IrO₃* → IrO₂* + O* on Ir(111) / rev-vdW-DF2 (remark: this method missed its lab check) / activation energy (E_a) relative to the adsorbed reactant state: 0.30 eV
α-quartz silicon(IV) oxide, N in an interstitial position, net spin moment: 0 μB for charge +1, 1 μB for charge 0 / DFT-HSE06 (remark: such values missed their lab check) / emission FWHM at 0 K for electron capture in charge state +1: 0.79 eV
reaction 3 IrCp(CO)2(g) + 10 SiH3Cl(g) → Ir3Si5(s) + 3 CpH(g) + 5 SiCl2(g) + 6 CO(g) + 27/2 H2(g) / RPBE//rev-vdW-DF2 (remark: this method missed its lab check, putting depositions too far uphill) / reaction energy (electronic): 5.30 eV / ΔG_rxn (200 °C, each gas at 1 bar): -4.08 eV / ΔG_rxn (300 °C, each gas at 1 bar): -5.85 eV / ΔG_rxn (400 °C, each gas at 1 bar): -7.63 eV
anatase-type TiO₂ with Ti-site co-doping by 1 In and 1 Ta per 8 formula units, most stable arrangement identified, P2 cell fully relaxed at 0 GPa, ideal anatase axis convention with a ≤ b / DFT-PBEsol (remark: not checked against measurements; functionals disagree on whether it's polar; its symmetry isn't settled; includes local shifts around the defects) / average Ti polar off-centering along a: 0.007 Å / avg. Ti polar shift ∥ b: 0.007 Å / polar displacement parallel to c averaged over titanium sites: 0.000 Å
nickel monoaluminide (space group Pm3̄m), vacancy-mediated migration of Mn, substitutional on the Ni site, paired with a Ni vacancy, chemical potentials limited by the elemental phases or spontaneous vacancy formation, competing compounds neglected / optB86b-vdW on r²SCAN geometries (remark: the same calculation in r2SCAN missed its lab check; an upper bound; diffusion in real samples may be far faster) / activation energy for diffusion including vacancy formation in the nickel-rich limit: 3.55 eV / activation energy for diffusion including vacancy formation in the aluminum-rich limit: 2.49 eV
reaction Al(CH3)2Cl(g) → 1/6 Al4C3(s) + 1/3 AlCl3(s) + 3/2 CH4(g) / r²SCAN+rVV10//rev-vdW-DF2 (remark: this method missed its lab check, putting depositions too far uphill) / reaction energy (electronic): -1.42 eV / ΔG_rxn (200 °C, each gas at 1 bar): -1.27 eV / ΔG_rxn (300 °C, each gas at 1 bar): -1.24 eV / ΔG_rxn (400 °C, each gas at 1 bar): -1.20 eV
GeAsSe (space group Pnna), interstitial Ta / r²SCAN+rVV10 (remark: this charge state isn't settled) / shortest Ta–Se bond length, q = +4: 2.41 Å / shortest Ta–Ge bond length, q = +2: 2.50 Å / shortest Ta–Ge bond length, q = +1: 2.51 Å / shortest Ta–Se bond length, q = 0: 2.46 Å / shortest Ta–Se bond length, q = -1: 2.49 Å / shortest Ta–Se bond length, q = -3: 2.35 Å
the reaction CH3CH2CH2* → CH3CHCH2* + H* on Si-terminated NbSi2(10-12) / r²SCAN+rVV10//rev-vdW-DF2 (remark: not checked against measurements) / energy of reaction with all species adsorbed separately: 0.19 eV